optB88-vdW//r2SCAN+rVV10 predicts that the reaction O-H* + MoO2Cl2 → O-MoOCl2(OH)* on (2×1)-reconstructed Si(100) with each dimer capped by one OH and one H (OH groups all on the same side of the row) (1.18 nm² cell) (remark: not checked against measurements) has a reaction energy (from the separated reactants to the adsorbed products) of -0.95 eV. DD-r2SCAN predicts that interstitial O in 4H-SiC (net spin 1 μB at charge +1 and 0 μB at charge 0, in a metastable form at charge 0) has a mass-weighted displacement ΔQ between the charge states (+1/0) of 3.65 amu^½ Å and a largest displacement of an atom between the charge states (+1/0) of 0.46 Å. scalar-relativistic PBE0 predicts that an isolated pair of neutral Br and Au atoms (lowest electronic state found, head-on collision, by centre-of-mass energy) (remark: not checked against measurements) has a distance of closest approach (at 1 eV) of 1.853 Å, a distance of closest approach (at 3 eV) of 1.778 Å, a distance of closest approach (at 10 eV) of 1.626 Å, a distance of closest approach (at 30 eV) of 1.425 Å, a distance of closest approach (at 100 eV) of 1.172 Å and a distance of closest approach (at 300 eV) of 0.941 Å. transition-state theory on HSE06-D3(BJ)//r2SCAN+rVV10 predicts that the reaction O-H* + Ru(EtCp)2 → O-Ru(EtCp)* + EtCpH (Ru(EtCp)2 = bis(ethylcyclopentadienyl)ruthenium) at a full inhibitor layer of aniline (bound by aniline + OH* → C6H6N* + H2O; 2.3 per nm²), less one molecule per cell, on hydroxylated (1̄11) surface of monoclinic ZrO₂, with 4.5 bridging OH groups per nm² (1.33 nm² cell, gas at 10 Pa) (remark: not checked against measurements; an unconfirmed saddle; the separated products may be too high; with estimated vibrations) has a log10 of the net rate per site in s⁻¹, ignoring competing reactions (150 °C) of -17.2, a log10 of the net rate per site in s⁻¹, ignoring competing reactions (250 °C) of -12.8 and a log10 of the net rate per site in s⁻¹, ignoring competing reactions (350 °C) of -11.0. RPBE on rescaled rev-vdW-DF2 geometries predicts that H diffusion into the Mo(110) surface (1.8 H atoms/nm², from its most stable site on the surface to that up to 2.15 Å deep) has an overall barrier (without zero-point energy) of 1.44 eV. ωB97M-V/SMD//B3LYP-D4 predicts that the Si-Si cleavage reaction between F⁻(aq) and the SiH₂(OH)-Si(OH)₃ cluster model of silicon (3 further explicit waters, etchant at 1 mol/L, associative path) (remark: this method missed its lab check; the vibrations don't confirm a saddle) has an electronic energy of the first transition state relative to the separated reactants (Si-F forms) of -43.3 kJ/mol. RPBE//rev-vdW-DF2 gives the surface reaction COOH_ads → CO_ads + OH_ads at the Al/Rh-terminated (110) surface of RhAl (remark: not checked against measurements) a reaction energy (each species adsorbed separately) of -0.84 eV. HSE06 on r2SCAN geometries gives an O atom (bonded to 1 In, 1 Ga and 2 Zn; 3.44 Å from the defect) at interstitial H (charge -1; as H on metal; nearest metals In at 1.8 Å, Zn at 2.7 Å, Zn at 2.7 Å, Ga at 2.9 Å and Ga at 3.3 Å) in low-density non-crystalline InGaZnO₄ (mass density 5.24 g/cm³) (remark: such values missed their lab check; a learned potential made the glass; usually not the lowest form at this charge) a quadrupole coupling C_Q of ¹⁷O of -2.86 MHz. scalar-relativistic r2SCAN gives the P + Ba system (two neutral atoms in free space) (lowest electronic state found) a highest occupied orbital energy (0.6 Å apart) of -3.21 eV, a highest occupied orbital energy (0.7 Å apart) of -4.15 eV, a highest occupied orbital energy (0.8 Å apart) of -4.02 eV, a highest occupied orbital energy (0.9 Å apart) of -3.22 eV, a highest occupied orbital energy (1 Å apart) of -3.47 eV and a highest occupied orbital energy (1.1 Å apart) of -2.78 eV. ωB97M-V//ωB97X-D3(BJ) predicts that the gas-phase dissociative ionization e⁻ + TiF4(OH2) → TiF4 + H2O⁺ + 2 e⁻ (remark: not checked against measurements) has a thermochemical threshold energy at 0 K of 12.96 eV. PBE0-D4//rev-vdW-DF2 gives solid-phase Mn(CO)₅Br (molecular crystal, space group Pnma, 4 formula units per primitive cell) (remark: the same calculation in rev-vdW-DF2 missed its lab check on differences between like compounds; melting and decomposition are ignored; this method overstates metal-organics' vapor pressures, on average over tenfold) a log10 of the vapor pressure in Pa (-25 °C) of -1.9, a log10 of the vapor pressure in Pa (25 °C) of 1.0, a log10 of the vapor pressure in Pa (75 °C) of 3.1 and a sublimation temperature at a vapor pressure of 1 Torr of 323 K. HSE gives substitutional Cl on the O site in amorphous In-Zn-O (In:Zn = 5:1) (at an O site originally bonded to In at 2.04 Å, In at 2.11 Å, In at 2.15 Å, Fermi level at the conduction band minimum, against ½Cl2 and ½O2) (remark: a learned potential made the glass; not checked against measurements; one site in one model) a formation energy (charge +1) of 0.76 eV. LAK + Boltzmann transport with a constant mean free path gives Ti₂Rh in I4/mmm, #139 (r2SCAN structure) (remark: the same calculation in r2SCAN missed its lab check) an apparent carrier density from the size of the mean Hall coefficient at 295 K of 7.75 ×10²² cm⁻³ and a Hall mobility at 295 K per nm of mean free path of 0.525 cm²/(V s). GGA-PBEsol predicts that atomic selenium adsorbed on the (111) surface of Cu in Fm3̄m, #225 (unreconstructed, with the B step (close-packed, with a triangular microfacet), on the vicinal (332) surface with terraces 11.7 Å wide, one Se per 7.6 Å of step, with Se at the step, bonded to 2 Cu of the step's edge, 1 Cu of the step's foot and 2 Cu of the terrace) has a height above the unrelaxed step edge of -0.05 Å, an offset from the unrelaxed step edge towards the lower terrace of 2.04 Å and a shortest Se-Cu distance of 2.43 Å. LAK ΔSCF on r2SCAN geometries predicts that an O atom (neighbours Ga at 1.82 Å (which has 4 O), Ga at 1.85 Å (4 O), In at 2.17 Å (5 O)) in amorphous oxide with a metal composition of In:Ga:Zn = 3:1:2 (defect-free, quenched sample 5) (remark: not checked against measurements; a learned potential made the glass) has a core-level O 1s binding-energy shift (relative to its element's mean in the defect-free film) of 0.89 eV. r2SCAN+rVV10 gives a 2-atom Ru cluster on Pt(111) (lowest form found, unreacted with the surface) (remark: this method missed its lab check; includes a change of the slab's own moment; the program warned about an electronic state; its magnetic state differs between methods) a binding energy per atom against isolated adatoms (positive if bound) of 0.11 eV and an energy to detach one atom as an isolated adatom of 0.22 eV. optB88-vdW//rev-vdW-DF2 predicts that the elementary step TiF* → Ti* + F* on the Si-terminated (111) surface of C54-TiSi₂ (remark: the same calculation in rev-vdW-DF2 missed its lab check) has an activation barrier from the adsorbed reactant of 1.03 eV. rev-vdW-DF2 gives SiO on the Al/Ni-terminated (110) surface of NiAl (remark: this method missed its lab check) an adsorption energy (negative if bound) of -2.24 eV and a formation energy (against H2O(g), SiH4(g) and H2(g)) of -0.93 eV. ωB97X-D3(BJ) predicts that gaseous GeMe3(NMe2) (name: (dimethylamino)trimethylgermane) has a zero-point energy of 5.247 eV. rev-vdW-DF2 predicts that the band of the O-H stretch of weakly hydrogen-bonded OH bonded to Si (the higher in wavenumber of 2 such; one mode per cell) at the reacting site after the step Hf-O-H* + HfCl4 → Hf-O-HfCl3* + HCl (earlier: HfCl4 binds at O-H and loses Cl as HCl, then H2O replaces the grafted group's Cl with OH, releasing HCl (three times)) on α-cristobalite SiO2(101) with 4.9 single silanols per nm² (1.6 nm² cell) (remark: such values missed their lab check in r2SCAN+rVV10; the product may have lower forms) has a harmonic wavenumber of 3555 cm-1. transition-state theory on optB88-vdW//r2SCAN+rVV10 gives the reaction [C4H10O3Si]H* + MoCl5 → [C4H10O3Si]MoCl4* + HCl at a full inhibitor layer of butyltrihydroxysilane (bound by Si(nBu)(OH)3 → SiC4H11O3* + ½ H2; 5.4 per nm²) on bare W(110) (1.48 nm² cell, gas at 10 Pa) (remark: not checked against measurements; each molecule is taken to wait as the bound ion; from a constrained structure, not a true saddle; the adsorbed precursor is ionized, so this holds only at about one per cell; with estimated vibrations) a log10 of the net rate per site in s⁻¹, ignoring competing reactions (250 °C) of -12.2, a log10 of the net rate per site in s⁻¹, ignoring competing reactions (400 °C) of -7.4 and a log10 of the net rate per site in s⁻¹, ignoring competing reactions (550 °C) of -6.2. DD-r2SCAN gives interstitial Rh in wurtzite GaN in P63mc (in its lowest form at each charge) (remark: not checked against measurements) a lowest principal value of the elastic dipole (positive if it expands the crystal) (charge -1, Fermi level at the valence band top) of 23.6 eV, a middle principal value of the elastic dipole (positive if it expands the crystal) (charge -1, Fermi level at the valence band top) of 26.0 eV and a highest principal value of the elastic dipole (positive if it expands the crystal) (charge -1, Fermi level at the valence band top) of 34.2 eV. r2SCAN+rVV10 predicts that a free-standing (100) film of 4 cation layers cut from cubic (Fm-3m) HfO2 (bare) (remark: not checked against measurements; the film left that phase as it relaxed, and what it became depends on the search) has an effective coordination number in cation layer 1 (counted from the surface, mean of both faces) of 4.8 and an effective coordination number in cation layer 2 (counted from the surface, mean of both faces) of 6.1. HSE06 (relaxed in HSE06) predicts that oxygen vacancy in amorphous In–Ga–Zn–O (In:Ga:Zn = 1:1:2) (162-atom sample no. 5, Fermi level at the conduction band minimum, against ½O2) (remark: a learned potential made the glass; not checked against measurements) has a lowest formation energy plus long-range migration barrier (charge +2) of 4.15 eV. rev-vdW-DF2 gives the (213) facet of Al₃Ti in I4/mmm, #139 (outer planes as cut: Al/Al/Ti/Al at depths of 0.0/0.4/0.7/1.1 Å, axes: 3.8 × 3.8 × 8.6 Å) (remark: not checked against measurements) a surface energy (at mid-range chemical potentials) of 1.74 J/m2, a surface energy (Al-poor limit) of 1.76 J/m2 and a surface energy (Al-rich limit) of 1.71 J/m2. LAK + defect scattering theory predicts that substitutional Mg in Ag in Fm3̄m, #225 has a residual resistivity in the dilute limit of 0.600 μΩ cm per at.%. PBEsol on HSE06 geometries predicts that a N dopant on an O site in β-Ga₂O₃ (charge 0, spin 1/2, on the O site with 3 Ga at a mean 1.87 Å, about Cs symmetry, nucleus: N with 3 Ga at 1.88 to 1.96 Å, part of the defect and with the most spin) has an isotropic ¹⁴N hyperfine coupling a of 25.4 MHz, an axial ¹⁴N hyperfine coupling b (A∥ = a + 2b) of 37.3 MHz, a quadrupole coupling eQVzz/h of ¹⁴N of 3.52 MHz and a net spin on the atom (in its Voronoi cell) of 0.799 electrons. HSE06 ΔSCF on r2SCAN+rVV10 geometries predicts that a surface Al atom (bonded to 3 O, and to C of the adsorbate; 0.2 Å below the adsorbate-free surface's top heavy atom) beside reacted AlMe3 (split into C2H6Al (on Al and O) and CH3 (on Al)) on pristine surface of amorphous Al₂O₃ (coverage 0.90 per nm²) (remark: its lab check passed, but had no case like this; one small patch, and a learned potential made the glass; other products may be lower) has a core-level Al 2p3/2 binding-energy shift (relative to the substrate's own line) of 0.37 eV. harmonic transition-state theory on RPBE//rev-vdW-DF2 gives the reaction Ru(dmbd)* + O* → Ru* + CH3C(CH2)C(CH2)(CH3)O* on Ru(0001) (dmbd: 2,3-dimethylbutadiene) (remark: the saddle is only one stage's, and another may be higher; DFT didn't follow the whole path) a log10 of the forward rate constant in s⁻¹ (200 °C, per site at unit coverages) of -22.0, a log10 of the forward rate constant in s⁻¹ (300 °C, per site at unit coverages) of -16.2, a log10 of the forward rate constant in s⁻¹ (400 °C, per site at unit coverages) of -12.1 and a log10 of the backward rate constant in s⁻¹ (300 °C, per site at unit coverages) of 0.8. r²SCAN gives an unsupported (111) film with a thickness of 3.07 nm, made of CoSi₂ in Fm3̄m, #225 (30 atomic layers, both faces Si-terminated and cut 0.77 Å above the next Co layer, with 8.2 F atoms/nm² adsorbed in an ordered layer on the top face, 300 K, current along [10-1], by projection on atomic spheres) a share of the ballistic conductance carried by surface states (over 75% of their weight within 5 Å of the surface) of 3 %. r²SCAN predicts that an O atom (bonded to 1 In and 2 Ga; 3.39 Å from the defect) at interstitial H (charge +1; as a hydroxyl; nearest metals In at 2.4 Å, Ga at 2.5 Å, Ga at 2.6 Å, Ga at 2.8 Å and Ga at 3.0 Å) in amorphous oxide with a metal composition of In:Ga:Zn = 1:4:1 (remark: not checked against measurements; a learned potential made the glass; without the cell's charged background, about 0.2 eV higher per unit of positive charge; with the core hole its sign may differ) has an initial-state O 1s binding-energy shift (relative to its element's mean in the defect-free film) of 0.33 eV and an initial-state O 1s binding-energy shift (relative to the same atom without the defect) of 0.05 eV. r2SCAN+rVV10 with PBEsol's Born charges and ε∞ gives a coherent rutile TiO₂/HfO₂ multilayer with periodic (110) stacking (1 and 1 cation planes in turn, stress-free, space group Pm, the ideal rutile cell's axes a ≤ b, single domain at 0 K and fixed strain) (remark: this method missed its lab check; the cell is polar, so this may be a frozen ferroelectric's response; undoped rutile TiO2 comes out much too soft) a permittivity between fields of ±1 MV/cm (normal to the layers) of 41.9, a polarization induced by 1 MV/cm (normal to the layers) of 3.62 μC/cm² and an energy density stored at 1 MV/cm (normal to the layers) of 1.81 J/cm³.